Simulation summary

Formula & Theory & Remark & Formation energy [eV] \\
\hline
defect complex of a threefold-coordinated vacancy and an adjacent aluminum impurity in HfO$_2$ at Δμ(O) = −2 eV & VASP (PBEsol, Makov-Payne) & Fermi level 2 eV below the conduction edge & 2.85 \\